- amorphous TiO2 with 4.1 OH per nm², reaction [C4H9S]* + MoO2Cl2 → Cl* + [C4H9S]MoO2Cl at a full inhibitor layer of butanethiol (bound by BuSH + OH* → C4H9S* + H2O; 2.7 per nm²), 1.46 nm² cell, gas at 10 Pa: transition-state theory on r2SCAN+rVV10 (remark: not checked against measurements; in the adsorbed product the ligand only bridges to the surface; no saddle was found; one patch of a glass that a learned potential made; the products lie above the transition state; with estimated vibrations) log10 of the net rate per site in s⁻¹, ignoring competing reactions (250 °C) 4.1, log10 of the net rate per site in s⁻¹, ignoring competing reactions (400 °C) 4.1, log10 of the net rate per site in s⁻¹, ignoring competing reactions (550 °C) 4.1
- gaseous ZrF4(PH3)⁻, doublet, anion of: tetrafluoro(phosphine)zirconium: ωB97X-D3(BJ) zero-point energy 0.887 eV